Calculated properties

NiPdGeSi [Pmm2, No. 25]
functional: PET-OMat-S (machine-learned potential)
G_Hill: 50.06 GPa
E_Hill: 134.0 GPa
C11: 157.0 GPa
C12: 131.1 GPa
C13: 104.2 GPa
C33: 271.0 GPa

Ni5MnCo6Fe4 [Fmmm, No. 69]
functional: MEAM (force field)
G_Hill: 80.42 GPa
E_Hill: 212.7 GPa
highest zone-center phonon frequency of the computed cell: 309.0 cm^-1
polycrystalline Poisson's ratio ν (Hill average): 0.323
longitudinal acoustic velocity (polycrystalline average): 6.014 km/s
speed of sound (shear waves, polycrystal): 3.077 km/s

AlB3P4 [P-43m, No. 215]
functional: PBEsol
G_Hill: 102.3 GPa
E_Hill: 245.3 GPa
mixing energy relative to BP and AlP in the F-43m structure: 258.2 meV per atom
polycrystalline Poisson's ratio ν (Hill average): 0.199
empirical Vickers hardness estimate: 15.45 GPa
longitudinal acoustic velocity (polycrystalline average): 9.892 km/s

3C-SiC [F-43m, No. 216]
functional: PBE
G_Hill: 185.0 GPa
E_Hill: 430.6 GPa
C11: 383.1 GPa
C12: 128.8 GPa
C44: 237.8 GPa
polycrystalline Poisson's ratio ν (Hill average): 0.164
observed: shear modulus = 191 GPa (β), Young's modulus = 450 GPa (polycrystal, CVD, average of commercial grades), C11 = 390 GPa (cubic), C12 = 142 GPa (cubic), C44 = 250 GPa (3C), Poisson's ratio = 0.21 (beta, polycrystal, 298 K, CVD)

AlGaAsSb [P3m1, No. 156]
functional: PBE
remark: doubtful
G_Hill: 27.15 GPa
E_Hill: 69.79 GPa
C11: 89.17 GPa
C12: 46.51 GPa
C13: 24.32 GPa
C33: 118.8 GPa

Ti2GeO6 [C2, No. 5]
functional: MACE-MPA-0 (machine-learned potential)
G_Hill: 17.06 GPa
E_Hill: 39.61 GPa
highest zone-center phonon frequency of the computed cell: 881.8 cm^-1
polycrystalline Poisson's ratio ν (Hill average): 0.161
longitudinal acoustic velocity (polycrystalline average): 3.967 km/s
speed of sound (shear waves, polycrystal): 2.522 km/s

ordered CdTe0.75Se0.25 [P-43m, No. 215]
functional: revPBE+D3(BJ)
G_Hill: 11.47 GPa
E_Hill: 31.74 GPa
mixing energy relative to CdTe and CdSe in the F-43m structure: 8.172 meV per atom
polycrystalline Poisson's ratio ν (Hill average): 0.383
longitudinal acoustic velocity (polycrystalline average): 3.233 km/s
speed of sound (shear waves, polycrystal): 1.407 km/s

Pd3Ir [Pm-3m, No. 221]
functional: PET-OMat-S (machine-learned potential)
G_Hill: 72.46 GPa
E_Hill: 193.0 GPa
highest zone-center phonon frequency of the computed cell: 215.1 cm^-1
mixing energy relative to Pd and Ir in the Fm-3m structure: 125.7 meV per atom
polycrystalline Poisson's ratio ν (Hill average): 0.332
longitudinal acoustic velocity (polycrystalline average): 4.507 km/s

Pt3PdS4 [Fmmm, No. 69]
functional: PBEsol
G_Hill: 30.28 GPa
E_Hill: 84.73 GPa
highest zone-center phonon frequency of the computed cell: 462.9 cm^-1
mixing energy relative to PtS and PdS in the P42/mmc structure: -0.602 meV per atom
polycrystalline Poisson's ratio ν (Hill average): 0.399
longitudinal acoustic velocity (polycrystalline average): 4.403 km/s

AuAgK4Sb2 [C2/m, No. 12]
functional: PET-MAD-S 1.6 (machine-learned potential)
G_Hill: 7.68 GPa
E_Hill: 19.99 GPa

ordered Al1.5In0.5O3 [R3, No. 146]
functional: SevenNet-l3i5 (machine-learned potential)
G_Hill: 105.5 GPa
E_Hill: 269.5 GPa
highest zone-center phonon frequency of the computed cell: 693.6 cm^-1
mixing energy relative to In2O3 and Al2O3 in the R-3c structure: 58.98 meV per atom
polycrystalline Poisson's ratio ν (Hill average): 0.277
longitudinal acoustic velocity (polycrystalline average): 8.292 km/s

Zn3Pd3NiLa2Ge3 [P3m1, No. 156]
functional: PET-OMat-S (machine-learned potential)
G_Hill: 36.37 GPa
E_Hill: 96.31 GPa
highest zone-center phonon frequency of the computed cell: 253.0 cm^-1
mixing energy relative to La2Pd4Zn3Ge3 and La2Ni4Zn3Ge3 in the P6/mmm structure: 8.582 meV per atom